Simulation summary

Q: What does r2SCAN+rVV10 give for the band of the bend of OH bonded to three Al (mixed with the antisymmetric Al-O stretch of OH bonded to three Al; the lower in wavenumber of 2 such; 7 modes per cell) on α-Al2O3(0001) (hydroxylated, terminal OH: 5.1 nm⁻², bridging OH: 5.1 nm⁻²) (supercell cross-section 1.4 nm²)?
A: The share of the named motion in the band is 76 %.

Q: What does r2SCAN+rVV10 give for the band of the bend of OH bonded to Si (mixed with the Si-O stretch of OH bonded to Si; motion of the slab's own bonds; one mode per cell) at the reacting site after the step O-H* + HfCl4 → O-HfCl3* + HCl on Si(100)-(2×1), with one OH and one H on each dimer, and every OH on the same side of the row (1.2 nm² cell) (remark: the product may have lower forms)?
A: The share of the named motion in the band is 52 %.

Task: estimate the r2SCAN+rVV10 result for the band of the bend of CH bonded to two C and Ir (mixed with the rock of CH2 bonded to two C; the 7th highest in wavenumber of 8 such; one mode per cell) at the reacting site after the step O-H* + Ir(EtCp)(cod) → O-Ir(cod)* + EtCpH (cod = 1,5-cyclooctadiene) on hydroxylated (101) face of α-cristobalite SiO2 with 4.9 OH nm⁻² present as single silanols (supercell cross-section 1.6 nm²) (remark: the product may have lower forms).
Answer: share of the named motion in the band 29 %

Task: estimate the r2SCAN+rVV10 result for the band of the umbrella of CH3 bonded to N (mixed with the antisymmetric deformation of CH3 bonded to N; 2 modes per cell) at the reacting site after the step SiMe3(NMe2) → SiMe3* + NMe2* on O-covered Mo(110) (2×1, 0.5 ML, threefold hollows) (supercell cross-section 1.1 nm²) (remark: the product may have lower forms).
Answer: share of the named motion in the band 60 %

Task: estimate the r2SCAN+rVV10 result for the band of the bend of CH bonded to two C and Pt (mixed with the C-C stretch of CH bonded to two C and Pt; the highest in wavenumber of 4 such; one mode per cell) at the reacting site after the step Pt(MeCp)Me3 → C9H15Pt* + H* (Pt(MeCp)Me3 dissociates at a C-H bond of the ring's methyl) on bare Ir(111) (1.0 nm² cell) (remark: the product may have lower forms).
Answer: share of the named motion in the band 63 %

Q: What does r2SCAN+rVV10 give for the band of the torsion of OH bonded to Zr (mixed with the bend of OH bonded to Hf and Zr; one mode per cell) at the reacting site after the step O-HfCl3* + H2O → O-HfCl2(OH)* + HCl (earlier: HfCl4 binds at O-H and loses Cl as HCl) on hydroxyl-covered monoclinic ZrO2(-111) with 4.5 bridged OH groups per nm² (supercell cross-section 1.3 nm²) (remark: the product may have lower forms)?
A: The share of the named motion in the band is 60 %.